Computed values

Within DFT-r2SCAN, tetragonal Sr2AgAuBi2 (P-4m2) is found to have a volume per atom of 30.4 A^3/atom.
S substituting for N (next to 4 Sc) in rhombohedral ScAlN2 (R3m) (sublattice concentration 1/16) was studied in AM05, where its net spin magnetisation per cell equals 0.996 Bohr magnetons and its highest spin magnetic moment among all atomic sites equals 0.170 Bohr magnetons.
rhombohedral Cs4KH5 (R-3m) was studied in DFT-r2SCAN, where its volume per atom equals 30.4 A^3/atom.
The (100) surface of MnAg3Se4 (I-42m) (5.8 Å film) was studied in r²SCAN+rVV10, where its total magnetic moment per atom equals 0.25 μB per atom.
Within r²SCAN+SOC, the (010) surface of Zr2S3 (C2/m) (16.1 Å film) is found to have a DOS within ~0.2 eV of E_F of 0.412 states/eV per atom.
Within DFT-HSE06, P substituting for As in triclinic Ca2Rh2As (P-1) (sublattice concentration 1/6) is found to have a DOS within ~0.4 eV of E_F of 0.198 states/eV per atom.
Within DFT-PBEsol, hexagonal Hf6Sb2As(10-10) surface (P-62m) (d_slab = 19.4 Å) is found to have a surface formation energy of 1.47 J/m².
In substituting for Si in trigonal tantalum disilicide (P3212) (sublattice concentration 1/18) was studied in DFT-PBEsol, where its DOS within ~0.4 eV of E_F equals 0.298 states/eV per atom.
Within rVV10, Se substituting for Br in orthorhombic Tl2O2ClBr (Pmm2) (sublattice concentration 1/4) is found to have a net spin magnetisation per cell of 1 Bohr magnetons and a highest spin magnetic moment among all atomic sites of 0.647 Bohr magnetons.
Pb substituting for Ag in rhombohedral CaAg2C2O6 (R-3) (sublattice concentration 1/8) was studied in mBJ, where its net spin magnetisation per cell equals 1 Bohr magnetons and its highest spin magnetic moment among all atomic sites equals 0.148 Bohr magnetons.
Neutral antisite Co on the Al sublattice in tetragonal Zr2Co2Al (P4/mbm) (supercell size: 30 atoms, reference: pure elements) was studied in DFT-HSE06 (remark: doubtful: it includes the strain energy of another functional's geometry), where its formation enthalpy equals -5.49 eV.
Br substituting for Cl in monoclinic VH4O2Cl2 (C2/m) (sublattice concentration 1/10) was studied in DFT-HSE06 (remark: not the ground state; doubtful: it relaxed to a cell whose proportions differ from the given one's by over 8%), where its substitutional energy equals 0.46 eV.
Within DFT-r2SCAN, orthorhombic LaYIrGa(0 1 0) surface (Amm2) (d_slab = 8.3 Å) is found to have a DOS within ~0.2 eV of E_F of 0.858 states/eV per atom.
monoclinic LaPbO2Cl (P21/m) was studied in DFT-r2SCAN, where its a-axis lattice constant equals 6.970 Å, its lattice parameter b equals 4.098 Å and its unit-cell parameter c equals 8.364 Å.
Within DFT-PBEsol, Te substituting for As (site 5 of 6) in triclinic In7As6Sb (P1) (sublattice concentration 1/12) (remark: doubtful) is found to have a substitutional energy of 0.23 eV.
Mo substituting for Hf in Hf2Co3NiSi4 (P-4m2) (1 in 8) was studied in DFT-r2SCAN, where its DOS within ~0.4 eV of E_F equals 0.439 states/eV per atom, its spin polarization near the Fermi level equals 0.47 % and its highest spin magnetic moment among all atomic sites equals 0.852 Bohr magnetons.
S substituting for P (site 4 of 5) in monoclinic B6P5Sb (Cm) (sublattice concentration 1/10) was studied in PBEsol+D3 (remark: doubtful: it includes the strain energy of another functional's geometry), where its substitutional energy equals 1.04 eV.
Ag substituting for Au in AuCu2 (P63/mmc) (25% Ag) was studied in vdW-DF3-opt1, where its DOS within ~0.4 eV of E_F equals 0.313 states/eV per atom.
hexagonal Hf6GaSb2(10-10) surface (P-62m) (d_slab = 19.4 Å) was studied in DFT-r2SCAN, where its E_vac − E_F equals 3.86 eV.
A thin (010)-oriented layer of Li2TlCl3 (around 8 Å in thickness, indices relative to the ordered structure's axes, outermost Tl exchanged for In) was studied in optB88-vdW, where its calculated VBM–CBM gap equals 3.13 eV.
tetragonal KAuC2 (P42/mmc) was studied in DFT-r2SCAN, where its electron effective mass equals 0.28 m_e.
A neutral vacant S site (site 3 of 6) in a sheet of TaSn3S6Se2 (supercell size: 36 atoms, reference: pure elements) was studied in r²SCAN+SOC (remark: doubtful: it includes the strain energy of another functional's geometry), where its formation enthalpy equals 1.91 eV.
Within DFT-PBEsol, monoclinic Mg13Mn (C2/m) (remark: not the ground state) is found to have a heat of formation of 0.07 eV atom⁻¹.
Within DFT-HSE06, Os substituting for Ru in EuRu2P2 (I4/mmm) (1 in 10) is found to have a DOS within ~0.4 eV of E_F of 0.277 states/eV per atom, a spin polarization near the Fermi level of 18.38 %, a net spin magnetisation per cell of 34.87 Bohr magnetons and a highest spin magnetic moment among all atomic sites of 6.899 Bohr magnetons.